First-principles data

Formula & Space group & Case & Theory & Remark & Result \\
\hline
monoclinic C₂As₂O₆S₂ & No. 15 & P = 6 GPa & r2SCAN+D4+SOC & - & harmonic average of the effective mass of holes over crystal directions 0.816 m_0 \\
monoclinic PbAl₂O₄ & No. 11 & - & LAK & - & harmonic average of the effective mass of holes over crystal directions 0.885 m_0 \\
orthorhombic CsNa₅As₂ & No. 71 & - & r²SCAN & doubtful & harmonic average of the effective mass of holes over crystal directions 0.258 m_0 \\
cubic Fr₂NiF₆ & No. 225 & +0.75% equibiaxial strain in (001) & GGA-PBEsol & - & harmonic average of the effective mass of holes over crystal directions 3.103 m_0; energy relative to the unstrained structure -0.043 meV/atom; average in-plane normal stress (+ tensile, − compressive) 0.200 GPa \\
In2Ga3Al2P7 & R3m & -0.75% uniaxial strain along [1-100] & r²SCAN & - & harmonic average of the effective mass of holes over crystal directions 0.336 m_0; energy relative to the unstrained structure 0.474 meV/atom; axial stress under uniaxial loading (tensile positive) -0.928 GPa \\
rhombohedral AgAlS₂ & No. 160 & - & DFT-LDA & - & harmonic average of the effective mass of holes over crystal directions 0.618 m_0; median ħω of optical transitions 5.345 eV \\
rhombohedral Zn₂GaBiO₆ & No. 146 & - & GGA-PBEsol & doubtful: the gap is so narrow that the bands may be inverted & harmonic average of the effective mass of holes over crystal directions 2.304 m_0 \\
BaPb2P2O8 & R3m & - & DFT-LDA & - & harmonic average of the effective mass of holes over crystal directions 2.030 m_0 \\
tetragonal CsLi₂Cl₃ & No. 115 & - & r2SCAN-L & doubtful & harmonic average of the effective mass of holes over crystal directions 2.282 m_0 \\
enargite-type Cu₃PSe₄ & - & ε_biax = -3% in the (001) plane, all other strains zero & GGA-PBEsol & doubtful: the gap is so narrow that the bands may be inverted & harmonic average of the effective mass of holes over crystal directions 0.141 m_0 \\
Sc3InGaN5 & Imm2 & -3% biaxial strain in the (001) plane & r²SCAN & - & harmonic average of the effective mass of holes over crystal directions 0.469 m_0; energy relative to the unstrained structure 31.44 meV/atom; average in-plane normal stress (+ tensile, − compressive) -15.06 GPa \\
Lu2CCl2 & R-3m & -1% uniaxial strain along [1-100] & TASK & - & harmonic average of the effective mass of holes over crystal directions 1.131 m_0 \\
alpha-Bi2SeO5 & Aem2 & +3.6% shear strain between [001] and [100] & rVV10 & - & harmonic average of the effective mass of holes over crystal directions 1.656 m_0; energy relative to the unstrained structure 1.796 meV/atom; shear stress 0.969 GPa \\
monoclinic Sn₂H₂Cl₄ & No. 14 & P = 1 GPa & DFT-LDA & - & harmonic average of the effective mass of holes over crystal directions 1.305 m_0 \\
orthorhombic W₃MoO₁₂ & No. 25 & - & LAK & doubtful & harmonic average of the effective mass of holes over crystal directions 1.614 m_0 \\
orthorhombic GaAl₄SbAs₄ & No. 44 & - & GGA-PBEsol & - & harmonic average of the effective mass of holes over crystal directions 0.299 m_0 \\
orthorhombic CsMg₃CdP₃ & No. 25 & - & EV93 & - & harmonic average of the effective mass of holes over crystal directions 1.563 m_0 \\
CsRbH2Cl4 & I422 & at 0.5 GPa & GGA-PBEsol & - & harmonic average of the effective mass of holes over crystal directions 1.246 m_0 \\
orthorhombic In₂GaN₃ & No. 71 & - & r²SCAN & - & harmonic average of the effective mass of holes over crystal directions 0.663 m_0 \\
orthorhombic C₃H₂₀N₄O₁₀ & No. 42 & - & r2SCAN+D3(BJ) & doubtful & harmonic average of the effective mass of holes over crystal directions 5.787 m_0 \\
trigonal Ca₂NiPtO₆ & No. 164 & - & mBEEF & doubtful & harmonic average of the effective mass of holes over crystal directions 1.835 m_0 \\
Ag4Cl2IBr & Ama2 & - & r²SCAN & - & harmonic average of the effective mass of holes over crystal directions 0.683 m_0; relative energy vs. I4̄ ordering 7.042 meV/atom \\
Al3Sc2In2N7 & I4/mmm & - & GGA-PBEsol & - & harmonic average of the effective mass of holes over crystal directions 0.534 m_0 \\
Lu3BiO6 & R-3 & - & r²SCAN & doubtful & harmonic average of the effective mass of holes over crystal directions 2.198 m_0 \\